r2SCAN+rVV10 run on bare (100) face of TiN, reaction [C2H2N3]* + Ru(tmm)(CO)3 → [C2H2N3]Ru(tmm)(CO)2* + CO (Ru(tmm)(CO)3 = tricarbonyl(trimethylenemethane)ruthenium) at a full inhibitor layer of 1,2,4-triazole (bound by triazole → C2H2N3* + ½ H2; 5.6 per nm²), less one molecule per cell,, A = 1.78 nm² per cell (remark: its electronic state is in doubt) finished: reacting Ru-N distance at the transition state = 2.20 Å, reacting Ru-C distance at the transition state = 2.51 Å
r2SCAN+rVV10 run on bare Ru(0001), reaction Ru(EtCp)(NC4H4) → Ru(EtCp)* + NC4H4* (Ru(EtCp)(NC4H4) = (ethylcyclopentadienyl)(pyrrolyl)ruthenium) at a full inhibitor layer of butanethiol (bound by BuSH → C4H9S* + ½ H2; 5.7 per nm²), less one molecule per cell,, 1.57 nm² cell (remark: an unconfirmed saddle; the inhibitors move aside, over an unknown barrier) finished: reacting Ru-N distance at the transition state = 2.32 Å, reacting Ru-C distance at the transition state (shortest of 5) = 2.22 Å, reacting Ru-C distance at the transition state (longest of 5) = 3.90 Å, reacting Ru-Ru distance at the transition state = 3.43 Å
r2SCAN+rVV10 run on a-Si3N4 slab terminated by NH2 (4.3 nm⁻²) and NH (4.3 nm⁻²), reaction Ru(tmm)(CO)3 → Ru(tmm)(CO)2* + CO (Ru(tmm)(CO)3 = tricarbonyl(trimethylenemethane)ruthenium) at a full inhibitor layer of butanoic acid (bound by nPrCOOH + NH2* → C4H7O2* + NH3; 4.3 per nm²), less one molecule per cell,, A = 1.16 nm² per cell (remark: one patch of a glass that a learned potential made; the slab has a lower form) finished: reacting Ru-N distance at the transition state = 2.86 Å, reacting Ru-C distance at the transition state = 2.82 Å
r2SCAN+rVV10 run on disordered RuO2 adlayer on Ru(0001) with surface OH coverage of 3.8 per nm² (model of native RuOx on Ru), reaction [C4H12NSi]* + Ru(tmm)(CO)3 → [C4H12NSi]Ru(tmm)(CO)2* + CO (Ru(tmm)(CO)3 = tricarbonyl(trimethylenemethane)ruthenium) at a full inhibitor layer of bis(dimethylamino)dimethylsilane (bound by SiMe2(NMe2)2 + H* → SiC4H12N* + C2H7N; 1.9 per nm²), A = 1.57 nm² per cell (remark: an unconfirmed saddle; one patch of a glass that a learned potential made) finished: reacting Ru-N distance at the transition state = 3.11 Å, reacting Ru-C distance at the transition state = 2.93 Å